Simulation summary

1. ZnO (space group P63mc) doped with 2.6×10²¹ cm⁻³ Nb (6.25% of the Zn sublattice), periodic array of neutral dopants, at the undoped r2SCAN lattice, no spin-orbit coupling: HSE06 on r2SCAN geometries (remark: not checked against measurements) Nb character at the bottom of the conduction band 2.1 %, conduction band edge spin splitting (minority minus majority) 0.206 eV
2. SnO₂:Nb (P42/mnm, 4.17% of the Sn sublattice, [Nb] = 1.1×10²¹ cm⁻³), periodic array of neutral dopants, at the undoped r2SCAN lattice, no spin-orbit coupling: LAK on r2SCAN geometries (remark: not checked against measurements; dopant states pin the Fermi level, so the carrier count is an estimate) Nb character at the bottom of the conduction band 2.0 %, conduction band edge spin splitting (minority minus majority) 0.018 eV
3. InGaZnO₄ (R3m) with [Nb_Zn] = 7.7×10²⁰ cm⁻³ (6.25% of all Zn sites), crystal with Ga and Zn in separate layers, periodic array of neutral dopants, at the undoped r2SCAN lattice, no spin-orbit coupling: LAK on r2SCAN geometries (remark: not checked against measurements; dopant states pin the Fermi level, so the carrier count is an estimate) Nb character at the bottom of the conduction band 0.4 %, conduction band edge spin splitting (minority minus majority) 0.012 eV
4. heavily doped InGaZnO₄ (R3m) in which 1.4×10²¹ niobium atoms per cm³ replace 11.1% of the gallium atoms, crystal with Ga and Zn in separate layers, periodic array of neutral dopants, at the undoped r2SCAN lattice, site symmetry m, no spin-orbit coupling: TASK on r2SCAN geometries (remark: not checked against measurements; another form is close in energy, and other methods may prefer it) Nb character at the bottom of the conduction band 1.1 %, conduction band edge spin splitting (minority minus majority) 0.037 eV